DFT results

Task: estimate the ωB97M-V//ωB97X-D3(BJ) result for gaseous V(NEtMe)3⁻ (anion of: tris(ethylmethylamido)vanadium).
Answer: multiplicity of the electronic ground state 4

Task: estimate the ωB97M-V//ωB97X-D3(BJ) result for gaseous SiH(OSiH3) (name: hydrido(siloxo)silicon).
Answer: multiplicity of the electronic ground state 1